Calculated properties

We ran r2SCAN meta-GGA on CoNi₂Si₆ (C2/m, #12) and found that its atomic volume is 12.7 A^3/atom.
When Ba₄Bi₅Sn₂ (P2/m, #10) is calculated with HSE06 hybrid DFT, the atomic volume is 37.9 A^3/atom.
We ran MACE-MPA-0 (machine-learned potential) on HfNb₂Sn (P2₁/m, #11) and found that its atomic volume is 20.3 A^3/atom.
We ran EAM (force field) on Al₂CoFe (Fm3̄m, #225) and found that its atomic volume is 13.2 A^3/atom.